1. Sn3PtSe8 [C2/m]: HSE06@PBE computed minimum direct band gap 0.948 eV